Simulation summary

cubic ordered Si0.5Ge0.5 in F-43m, cubic, primary Si recoil, [0.27 -0.77 1] knock-on in a 144-atom cell at 0 K, 4-fold coordinated by Ge, launched 48° from the vector to a bonded neighbour, initial line of flight passing 1.0 Å from the Si atom 3.8 Å ahead / r2SCAN molecular dynamics (remark: not checked against measurements; from the kinematics of one head-on collision with a free atom) / kinematic threshold energy E_th of incident Xe ions for any lasting lattice damage: 19.6 eV / knock-on threshold E_th (incident electron energy, any stable defect): 129 keV
silicon(IV) oxide, primary O recoil, α-quartz type, 2-fold Si coordination, 180 atoms per supercell, 0 K, knock-on about 3° off the stretching direction of one of its bonds, at 43° to the vector to a bonded atom and 109° to the c axis, aimed 1.1 Å wide of the Si atom 1.2 Å downrange / r2SCAN molecular dynamics (remark: this method missed its lab check in oxides; from the kinematics of one head-on collision with a free atom) / kinematic threshold energy E_th of incident Xe ions for any lasting lattice damage: 46.5 eV / knock-on threshold E_th (incident electron energy, any stable defect): 118 keV
cubic gallium monoarsenide in F-43m, cubic, primary As recoil, [0.75 0.4 1] knock-on in a 144-atom cell at 0 K, 4-fold coordinated by Ga, launched 54° from the vector to a bonded neighbour, initial line of flight passing 1.3 Å from the As atom 3.8 Å ahead / r2SCAN molecular dynamics (remark: not checked against measurements; from the kinematics of one head-on collision with a free atom) / kinematic threshold energy E_th of incident Xe ions for any lasting lattice damage: 14.8 eV / knock-on threshold E_th (incident electron energy, any stable defect): 349 keV
aluminum(III) oxide, primary Al recoil, corundum-type, 190-atom simulation cell at 0 K, primary knock-on atom bonded to 6 O, launched ~3° off [10-10] and 37° off the vector to a bonded neighbour, aimed to miss the Al atom 2.7 Å ahead by 0.6 Å / r2SCAN molecular dynamics (remark: this method missed its lab check in oxides; from the kinematics of one head-on collision with a free atom) / kinematic threshold energy E_th of incident Xe ions for any lasting lattice damage: 150 eV / knock-on threshold E_th (incident electron energy, any stable defect): 641 keV
cubic carborundum in F-43m, cubic, primary C recoil, [-0.08 -1 -0.75] knock-on in a 184-atom cell at 0 K, 4-fold coordinated by Si, launched 33° from the vector to a bonded neighbour, initial line of flight passing 0.5 Å from the C atom 3.0 Å ahead / r2SCAN molecular dynamics (remark: not checked against measurements; the damage lies in a narrow window, as a stronger kick left none; from the kinematics of one head-on collision with a free atom) / kinematic threshold energy E_th of incident Xe ions for any lasting lattice damage: 92.5 eV / knock-on threshold E_th (incident electron energy, any stable defect): 137 keV
disilicon dinitride oxide, primary O recoil, sinoite-type, a > b > c, coordinated by 2 Si, 200-atom cell, T = 0 K, initial velocity along [-0.25 0.08 -1], 75° from a bond vector toward a neighbor, aimed to miss the Si atom 4.8 Å ahead by 0.5 Å / r2SCAN molecular dynamics (remark: this method missed its lab check in oxides; from the kinematics of one head-on collision with a free atom) / kinematic threshold energy E_th of incident Xe ions for any lasting lattice damage: 26.9 eV / knock-on threshold E_th (incident electron energy, any stable defect): 70.9 keV
Si3N4, recoiling N atom, β-Si3N4 structure, off the threefold axes, bonded to 3 Si, 182-atom cell at 0 K, kicked about 3° off [10-10], 74° from pointing at a bonded neighbour, on a line that passes 0.2 Å from the N atom 4.2 Å ahead / r2SCAN molecular dynamics (remark: not checked against measurements; from the kinematics of one head-on collision with a free atom) / kinematic threshold energy E_th of incident Xe ions for any lasting lattice damage: 56.5 eV / knock-on threshold E_th (incident electron energy, any stable defect): 113 keV
hafnium(IV) oxide, primary O recoil, monoclinic baddeleyite structure, axes a < b < c, β = 99°, bonded to 3 Hf, 192-atom cell at 0 K, kicked about 3° off the line of one of its bonds, towards that neighbour, 3° from pointing at a bonded neighbour, 68° from the c axis, on a line that passes 0.1 Å from the Hf atom 2.0 Å ahead / r2SCAN molecular dynamics (remark: this method missed its lab check in oxides; the pseudopotentials are a few % off in the closest collision; from the kinematics of one head-on collision with a free atom) / kinematic threshold energy E_th of incident Xe ions for any lasting lattice damage: 88.3 eV / knock-on threshold E_th (incident electron energy, any stable defect): 207 keV
tungsten(IV) sulfide, primary S recoil, 2H polytype, bonded to 3 W, 150-atom cell at 0 K, at r2SCAN+rVV10's lattice, kicked about 3° off the line of one of its bonds, towards that neighbour, 3° from pointing at a bonded neighbour, 47° from the c axis, on a line that passes 0.1 Å from the W atom 2.4 Å ahead / r2SCAN molecular dynamics (remark: not checked against measurements; from the kinematics of one head-on collision with a free atom) / kinematic threshold energy E_th of incident Xe ions for any lasting lattice damage: 26.0 eV / knock-on threshold E_th (incident electron energy, any stable defect): 200 keV
cubic germanium in Fd-3m, cubic, primary Ge recoil, [-0.04 -0.73 1] recoil in a 144-atom cell at 0 K, 4-fold Ge coordination, launched 35° from the vector to a bonded neighbour, initial line of flight passing 0.6 Å from the Ge atom 4.0 Å ahead / r2SCAN molecular dynamics (remark: not checked against measurements; from the kinematics of one head-on collision with a free atom) / kinematic threshold energy E_th of incident Xe ions for any lasting lattice damage: 53.5 eV / knock-on threshold E_th (incident electron energy, any stable defect): 875 keV
cubic elemental silicon in Fd-3m, cubic, primary Si recoil, primary knock-on atom with 4 bonds to silicon, 0 K simulation cell of 144 atoms, launched roughly 3° off [-3-1-1] and 57° from head-on toward a bonded neighbor, launch line passing 0.2 Å from the silicon atom 4.5 Å ahead / r2SCAN molecular dynamics (remark: not checked against measurements; may be too low, as the damage wasn't relaxed; from the kinematics of one head-on collision with a free atom) / kinematic threshold energy E_th of incident Xe ions for any lasting lattice damage: 37.2 eV / knock-on threshold E_th (incident electron energy, any stable defect): 226 keV
cubic magnesium monoxide in Fm-3m, cubic, primary Mg recoil, primary knock-on atom with 6 bonds to oxygen, 0 K simulation cell of 184 atoms, launched roughly 3° off [111] and 52° from head-on toward a bonded neighbor, launch line passing 0.2 Å from the oxygen atom 3.6 Å ahead / r2SCAN molecular dynamics (remark: this method missed its lab check in oxides; from the kinematics of one head-on collision with a free atom) / kinematic threshold energy E_th of incident Xe ions for any lasting lattice damage: 122 eV / knock-on threshold E_th (incident electron energy, any stable defect): 485 keV